DFT results

Calculations on A15 RhV3 with LDA (remark: doubtful) yield an electronic density of states near the Fermi level (within about 0.2 eV) of 0.812 states/eV per atom. With LDA, we obtain for Cu2AgNi (space group P21/m) (biaxially strained by -1% in the (010) plane) an electronic density of states near the Fermi level (within about 0.2 eV) of 0.495 states/eV per atom. With PBE, we obtain for Sn2Cu3Ag2Pd (space group Pm) (uniaxial [100] strain of -2.4%) an electronic density of states near the Fermi level (within about 0.2 eV) of 0.324 states/eV per atom and a uniaxial stress (+ tensile, − compressive) of -1.788 GPa. With PBE, we obtain for bcc elemental iron (space group Im-3m) an electronic density of states near the Fermi level (within about 0.2 eV) of 0.957 states/eV per atom, a Fermi-surface average of v_F of 3.896 10⁵ m/s, a spin polarisation in the vicinity of the Fermi level of 46.26 %, a Voigt–Reuss–Hill shear modulus of 82.30 GPa, a VRH Young's modulus of 215.5 GPa and a C11 of 272.3 GPa. As measured, it has a shear modulus of 81.6 GPa (bcc), a Young's modulus of 210 GPa (welded) and a C11 of 242 GPa (bcc α). Calculations on Pb4CI4 (space group I4/mmm) with r²SCAN yield an electronic density of states near the Fermi level (within about 0.2 eV) of 0.325 states/eV per atom. Calculations on RePtSe2Te2 (space group Pm) with rev-vdW-DF2 yield an electronic density of states near the Fermi level (within about 0.2 eV) of 0.538 states/eV per atom. With PBE+D3(BJ), we obtain for PbCdCa (space group P-62m) an electronic density of states near the Fermi level (within about 0.2 eV) of 0.199 states/eV per atom. With LDA, we obtain for RhSn (space group P213) (remark: doubtful) an electronic density of states near the Fermi level (within about 0.2 eV) of 0.233 states/eV per atom. Calculations on MoZr3N4 (space group P-6m2) with r²SCAN yield an electronic density of states near the Fermi level (within about 0.2 eV) of 0.514 states/eV per atom. Calculations on rock salt boron monophosphide with WC yield an electronic density of states near the Fermi level (within about 0.2 eV) of 0.375 states/eV per atom, a Fermi-surface average of v_F of 10.94 10⁵ m/s and an energy relative to wurtzite of 1003 meV per atom. With PBE, we obtain for Co3LuB2 (space group P6/mmm) an electronic density of states near the Fermi level (within about 0.2 eV) of 0.582 states/eV per atom. With PW91, we obtain for Ni2PtMn (space group Pmm2) (biaxially strained by -2.4% in the (010) plane) an electronic density of states near the Fermi level (within about 0.2 eV) of 0.981 states/eV per atom, a spin polarisation in the vicinity of the Fermi level of 4.29 % and a highest spin moment of any atom of 3.321 μB.